compound & symmetry & case & functional & remark & result & lab value \\
\hline
cobalt digermanide & No. 64 & - & MN12-SX & - & density of states N(E) averaged over approximately E$_{F}$ ± 0.4 eV 0.287 states/eV per atom & - \\
IrPdCuGa & F-43m & at 10 GPa & HSE06 & - & density of states N(E) averaged over approximately E$_{F}$ ± 0.2 eV 0.247 states/eV per atom; Fermi velocity averaged over the Fermi surface 7.679 10⁵ m/s & - \\
Ca$_{2}$S$_{3}$Sn & No. 164 & - & PBEsol & - & enthalpy of formation -1.59 eV per atom & - \\
BaSnO3 & C2/m & on the lattice of PbSnO3 & r²SCAN+rVV10 & without LO-TO splitting & highest Γ-point phonon frequency 688 cm^-1 & BaSnO3 (cubic perovskite, Pm-3m): highest zone-centre phonon 723 cm⁻¹ (single crystal, LO3 mode, flux-grown, far-IR spectroscopy) \\